compound & symmetry & system & functional & mean electron effective mass [m_e] & experiment \\
\hline
rock-salt AgCl & Fm-3m & +1% biaxial strain in the (001) plane, other dimensions held & DFT (PBEsol) & 0.25 & unstrained AgCl (Fm-3m): electron mass 0.43 m_e \\
Y3In3AlGaN8 & Cm & [001] axis strained uniaxially by +1.2% & DFT (LDA) & 0.18 & - \\